Simulation summary

crystal  symmetry  system  theory  remark  defect formation enthalpy ΔHf [eV]
MgZn3Sn2O8  C2/m  neutral O vacancy (next to 1 Mg, 2 Sn and 1 Zn), 28-atom cell, from the pure elements  PBEsol  -  4.41
Ga8Pd4Y  C2/m, no. 12  neutral Ga vacancy (V_Ga) (14-fold site), 26-atom cell, chemical potentials of the pure elements  MACE-MPA-0 (machine-learned potential)  -  0.79
Sn3Ge7Si2  P3m1, no. 156  neutral Ge-on-Sn antisite defect (Ge_Sn) (next to 1 Ge and 3 Sn), 36-atom cell, chemical potentials of the pure elements  r²SCAN  -  -0.39
Cr3As  Pm-3n, no. 223  neutral C interstitial defect (C_i), 32-atom cell, chemical potentials of the pure elements  SevenNet-l3i5 (machine-learned potential)  -  3.39
Ti3Rh2In3  P-62m  neutral Ti-on-In antisite, 24-atom cell, from the pure elements  vdW-DF-cx  doubtful: it includes the strain energy of another functional's geometry  0.76
NbRb3Se3Te  R3m, no. 160  neutral Te-on-Se antisite defect (Te_Se), 32-atom cell, chemical potentials of the pure elements  SevenNet-l3i5 (machine-learned potential)  -  0.58
V7Ti6  R-3m, no. 166  neutral Ti vacancy (Vac_Ti) (14-fold site), 52-atom host supercell, V-rich regime  HSE06  doubtful: it includes the strain energy of another functional's geometry  1.95
Nb2Ti3CN4  I4mm, no. 107  neutral C vacancy (V_C), 50-atom cell, chemical potentials of the pure elements  PBEsol  -  0.22
Pb4SnS4Se  Cm  neutral F interstitial, 30-atom cell, from the pure elements  r²SCAN  -  -2.31
ordered In0.75Al0.25P0.625As0.375  P1, no. 1  neutral In vacancy (V_In) (site 2 of 6), 32-atom cell, chemical potentials of the pure elements  r²SCAN  -  4.30
Pd6ZrLa  P4/mmm, no. 123  neutral Pd vacancy (V_Pd) (next to 8 Pd and 4 Zr), 32-atom cell, chemical potentials of the pure elements  HSE06  doubtful: it includes the strain energy of another functional's geometry  2.49
ordered InCl0.25I0.75  Cmmm, no. 65  neutral Cl vacancy (V_Cl), 32-atom cell, chemical potentials of the pure elements  vdW-DF-cx  doubtful: the cell's symmetry or starting geometry may have kept it from a lower structure  3.28
Ta5Ti2  I4/mmm, no. 139  neutral C interstitial defect (C_i), 35-atom host supercell, Ta-rich regime  r²SCAN  doubtful: the cell's symmetry or starting geometry may have kept it from a lower structure  -0.61
Ta3Nb2CN4  P3m1  neutral N vacancy (site 4 of 4), 40-atom cell, from the pure elements  rSCAN  doubtful: it includes the strain energy of another functional's geometry  4.32
ordered GaP0.2As0.4Sb0.4  P1, no. 1  neutral P-on-Ga antisite defect (P_Ga) (site 2 of 5), 30-atom cell, chemical potentials of the pure elements  PBEsol  -  1.95
CoPt4  I4/mmm  neutral Pt vacancy (next to 12 Pt), 25-atom cell, Co-rich  HSE06  doubtful: it includes the strain energy of another functional's geometry  0.44
MgIn2Se4  P-42m  neutral O interstitial, 28-atom cell, from the pure elements  HSE06  doubtful: it includes the strain energy of another functional's geometry  -0.39
YLuSc2O6  R3  neutral Y interstitial, 40-atom cell, from the pure elements  HSE06  doubtful: it includes the strain energy of another functional's geometry  5.97
ordered W0.75Mo0.25Se0.25Te1.75  P3m1, no. 156  neutral Se-on-W antisite defect (Se_W) (site 1 of 3), 36-atom cell, chemical potentials of the pure elements  HSE06  doubtful: it includes the strain energy of another functional's geometry  3.38
Cs4HCl2Br  P2/m  neutral Cl vacancy (site 2 of 2), 32-atom cell, from the pure elements  PET-OMat-S (machine-learned potential)  -  4.18
AlNi3Ca2Si4  P-4m2, no. 115  neutral Si vacancy (V_Si) (site 3 of 3), 30-atom cell, chemical potentials of the pure elements  r²SCAN  -  1.97
RhIrMo2  Pmm2, no. 25  neutral Mo-on-Rh antisite defect (Mo_Rh), 32-atom cell, chemical potentials of the pure elements  PBEsol  -  1.48
Y5AgCu2  I4/mcm  neutral Cu-on-Y antisite (12-fold site), 32-atom cell, from the pure elements  r²SCAN  -  0.95
Zn2MgS2Te  P3m1, no. 156  neutral Mg-on-Zn antisite defect (Mg_Zn) (next to 1 S and 3 Te), 54-atom cell, chemical potentials of the pure elements  r2SCAN+D3(BJ)-ATM  -  -0.75
Cd2Zn6S5Se3  P3m1  neutral S-on-Se antisite (next to 4 Cd), 48-atom cell, from the pure elements  LDA  doubtful: it includes the strain energy of another functional's geometry  -0.60
In7Sr2Ge  P-4m2, no. 115  neutral Sr interstitial (Sr_i), 30-atom cell, chemical potentials of the pure elements  r²SCAN  -  2.69
In3AlAs4  Pm  neutral As-on-Al antisite (site 2 of 2), 32-atom cell, from the pure elements  r²SCAN  doubtful: it includes the strain energy of another functional's geometry  2.34
Bi2AgLiSe4  P2/m, no. 10  neutral Bi vacancy (V_Bi) (site 2 of 2), 32-atom cell, chemical potentials of the pure elements  r2SCAN+SOC  doubtful: it includes the strain energy of another functional's geometry  2.23
MnCdNa2Cl6  R3, no. 146  neutral Mn interstitial (Mn_i), 30-atom cell, chemical potentials of the pure elements  r²SCAN  doubtful  1.59
ordered SnW0.5Mo0.5S4  P3m1, no. 156  neutral Sn vacancy (V_Sn) (site 1 of 2), 36-atom cell, chemical potentials of the pure elements  TM  doubtful: it includes the strain energy of another functional's geometry  3.87
Ni5PdSe8  I-4m2, no. 119  neutral Ni vacancy (V_Ni) (6-fold site), 28-atom cell, chemical potentials of the pure elements  r²SCAN  -  2.00
Hg3Cd3S5Se  P1, no. 1  neutral Cd vacancy (V_Cd) (site 2 of 3), 36-atom cell, chemical potentials of the pure elements  r2SCAN+D3(BJ)-ATM  -  3.72